When a Zn atom (bonded to 4 O; 3.76 Å from the defect) at an O vacancy holding two H (charge 0; as two H on metals; the missing O was bonded to 1 In, 1 Ga and 1 Zn; nearest metals Ga at 1.8 Å, Zn at 2.2 Å, In at 2.3 Å, Zn at 2.8 Å and Ga at 3.6 Å) in InGaZnO4 with an amorphous structure is calculated with LAK on r²SCAN geometries (remark: such values missed their lab check; a learned potential made the glass; includes a lasting rearrangement of the glass), the ⁶⁷Zn C_Q is -15.6 MHz.
We ran LAK on r²SCAN geometries on a Zn atom (bonded to 3 O; to 4 O without the defect; 1.63 Å from the defect) at an O vacancy (charge 0; the missing O was bonded to 2 In and 2 Zn; nearest metals Zn at 1.6 Å, Zn at 1.8 Å, In at 1.9 Å, In at 2.8 Å and Zn at 2.9 Å) in In-Zn-O in the amorphous phase (In:Zn at. ratio 1:3) (remark: such values missed their lab check; a learned potential made the glass) and found that its ⁶⁷Zn C_Q is -13.1 MHz.